{"compound": "Ag2 F6 Ir1", "space_group": "P-31m", "system": "Hg_{Ag}, sublattice concentration 1/6", "method": "N12", "density of states within about 0.4 eV of the Fermi energy [states/eV per atom]": 0.612, "spin polarization near the Fermi level [%]": -37.92, "net spin magnetization integrated over the cell [μ_B]": 1.999, "max. atomic spin moment m_s [μ_B]": 0.450}
{"compound": "Ge3Si3C4", "space_group": "Imm2", "method": "r2SCAN+rVV10+SOC", "density of states within about 0.4 eV of the Fermi energy [states/eV per atom]": 0.123}
{"compound": "CaLaSe2", "space_group": "P4/mmm", "system": "neutral Ca-on-La antisite, 32-atom cell", "method": "SG4", "density of states within about 0.4 eV of the Fermi energy [states/eV per atom]": 0.338}
{"compound": "Co1 Ni3 Ru2", "space_group": "P3m1", "method": "PET-OMat-S (machine-learned potential)", "B_0 [GPa]": 219}
{"compound": "Al2 Ga3 P4 Sb1", "space_group": "Imm2", "system": "Ga_{Al}⁰ (next to 2 P and 2 Sb), 50 atoms per supercell, pure elements as reference", "method": "HSE", "E_f [eV]": 0.2}
{"compound": "stannite Cu2HgGeS4", "space_group": "I-42m", "system": "(100) surface, 8.2 Å film", "method": "r²SCAN", "⟨d_NN⟩ [Å]": 2.274, "slab thickness between the outermost nuclei [Å]": 7.935, "minimum interatomic distance [Å]": 2.168}
{"compound": "Cu1 Fe1 Hf2", "space_group": "Fm-3m", "method": "PBEsol+DMFT", "largest long-lived d-shell local moment in the paramagnetic state [μ_B]": 0.433, "largest instantaneous d-shell magnetic moment [μ_B]": 1.756}
{"compound": "Cl1 Co1 F1", "space_group": "P2₁/m", "system": "two-dimensional structure, 2-layer slab", "method": "r²SCAN", "magnetization M [Bohr magnetons per atom]": 1.0}